DFT results

* WMo₂S₄TeSe, 2D sheet: MS2 (remark: doubtful) ionization potential 5.38 eV
* PbSnO₂, 2D sheet: revPBE (remark: doubtful) ionization potential 5.38 eV
* MgSnBr6, sheet: PBE+D3(BJ) ionization potential 6.92 eV
* CdNi₂Cl₆, 2D sheet: vdW-DF2 ionization potential 7.34 eV